Calculated properties

Task: estimate the PBEsol result for the As_Se defect in Hg2SSe in I-42d (1 in 10).
Answer: substitution energy E_sub 1.21 eV

Task: estimate the r²SCAN+D3(BJ)-ATM+SOC result for the Pd_Ir defect in Ir2CuZn5 in I4/mmm (1 in 8) (remark: doubtful: it includes the strain energy of another functional's geometry).
Answer: substitution energy E_sub -0.54 eV

Q: What does HSE06 give for the Fe_Mn defect in Sc2MnS4 in C2/m (1 in 4)?
A: The substitution energy E_sub is 0.80 eV.

Task: estimate the r²SCAN+rVV10 result for Bi substituting for Ni in NiB2SiO6 in R-3 (1 in 7).
Answer: substitution energy E_sub 3.31 eV

Q: What does PBEsol give for the Ni_Cu defect in CuHg2GaTe4 in I-42m (1 in 4) (remark: doubtful)?
A: The substitution energy E_sub is 0.39 eV.

Task: estimate the r²SCAN result for Al substituting for Ge in Sc4Rh7Ge6 in Im-3m (1 in 12).
Answer: substitution energy E_sub 0.15 eV

Q: What does r²SCAN give for the As_Se defect in CsGaSe2 in C2/c (1 in 16)?
A: The substitution energy E_sub is 2.08 eV.

Task: estimate the OFR2 result for Ag substituting for Mg in MgCu2SiS4 in Pmn21 (1 in 4) (remark: doubtful: it includes the strain energy of another functional's geometry).
Answer: substitution energy E_sub 2.69 eV